Simulation summary

Compound  Space group  Case  Method  Remark  Result
monoclinic IGZO  P2/m  Re-on-Ga substitution, cation-ordered cell, M = 1 μB at charge +3, M = 2 μB at charge +2  HSE06  such energies were too low in their lab check  vertical optical emission energy, conduction band to defect, charge +3 before capture 0.83 eV; vertical optical transition energy for electron ionization at q = +2 2.82 eV; vertical emission energy for recombination of a valence band hole with the defect in charge state +2 0.20 eV; vertical optical ionization energy, hole to the valence band, initial charge state +3 2.19 eV
monoclinic hafnium oxide  P2$_1$/c  B-on-Hf substitution, total magnetic moment 1 μB for q = 0 and 0 μB for q = -1  HISS  it has rearranged away from the named sites; such values missed their lab check  vertical optical emission energy, conduction band to defect, charge 0 before capture 3.65 eV
beta-gallium oxide  C2/m  H-vacancy pair (H$_{\mathrm{i}}$–V$_{\mathrm{O}}$), O site type: 3 × Ga at mean 1.91 Å, spin polarization 1 μB at q = +2 and 0 μB at q = +1, metastable minimum used for q = +2  HISS  one charge is never the lowest (negative U); the pair isn't bound at some charges; such values missed their lab check  vertical optical emission energy, conduction band to defect, charge +2 before capture 3.34 eV
diamond cubic silicon  Fd-3m  Mo interstitial defect, total magnetic moment 1 μB for q = +1 and 0 μB for q = 0  r2SCAN  such energies were too low in their lab check  vertical optical emission energy, conduction band to defect, charge +1 before capture 0.63 eV; vertical optical transition energy for electron ionization at q = 0 0.76 eV; vertical optical ionization energy, hole to the valence band, initial charge state +1 0.14 eV
β-Si3N4  P63/m  interstitial Pt, net spin 0 μB at charge 0 and 1 μB at charge -1  r2SCAN  one charge is never the lowest (negative U); such energies were too low in their lab check  vertical optical emission energy, conduction band to defect, charge 0 before capture 0.56 eV; vertical optical transition energy for electron ionization at q = -1 2.63 eV; vertical emission energy for recombination of a valence band hole with the defect in charge state -1 2.36 eV; vertical optical ionization energy, hole to the valence band, initial charge state 0 4.43 eV
4H-silicon carbide  -  Cu-on-Si substitution, at the h site of Si, total magnetic moment 2 μ_B for q = +1 and 3 μ_B for q = 0  HISS  the spin is unsure; such values missed their lab check  vertical optical emission energy, conduction band to defect, charge +1 before capture 3.28 eV; vertical optical ionization energy, hole to the valence band, initial charge state +1 0.40 eV
α-quartz silica  -  Ir-on-Si substitution, N↑ − N↓ equivalent to 2 μB at q = +1 and 3 μB at q = 0, higher-lying local minimum at q = +1  HISS  such values missed their lab check  vertical optical emission energy, conduction band to defect, charge +1 before capture 5.51 eV; vertical optical transition energy for electron ionization at q = 0 8.15 eV; vertical emission energy for recombination of a valence band hole with the defect in charge state 0 0.82 eV; vertical optical ionization energy, hole to the valence band, initial charge state +1 3.46 eV
sapphire (alumina)  -  Se-on-O substitution, net spin 1 μB at charge +3 and 0 μB at charge +2, in a metastable form at charge +3 and +2  r2SCAN  one charge is never the lowest (negative U); such energies were too low in their lab check  vertical optical emission energy, conduction band to defect, charge +3 before capture 3.17 eV; vertical optical ionization energy, hole to the valence band, initial charge state +3 3.98 eV
wurtzite aluminum nitride  P6$_3$mc  vacancy-Be pair (V$_{\mathrm{Al}}$–Be$_{\mathrm{Al}}$), N↑ − N↓ equivalent to 1 μB at q = +1 and 0 μB at q = 0, higher-lying local minimum at q = +1  DD-r²SCAN  the same atoms are lower as another defect; may be a broken-symmetry spin state; the spin is unsure; such values missed their lab check  vertical optical emission energy, conduction band to defect, charge +1 before capture 4.39 eV; vertical optical ionization energy, hole to the valence band, initial charge state +1 2.26 eV
zinc-blende SiGe  F-43m  Rh on Si's site, an ordered alloy, net spin 0 μB at charge +1 and 1 μB at charge 0  HISS  the same atoms are lower as another defect; such values missed their lab check  vertical optical emission energy, conduction band to defect, charge +1 before capture 0.61 eV; vertical optical transition energy for electron ionization at q = 0 0.94 eV; vertical emission energy for recombination of a valence band hole with the defect in charge state 0 0.42 eV; vertical optical ionization energy, hole to the valence band, initial charge state +1 0.74 eV
monoclinic zirconia  -  W-on-Zr substitution, total magnetic moment 1 μB for q = +1 and 2 μB for q = 0  HISS  the host also self-traps holes; such values missed their lab check  vertical emission energy for recombination of a valence band hole with the defect in charge state 0 2.91 eV; vertical optical ionization energy, hole to the valence band, initial charge state +1 5.02 eV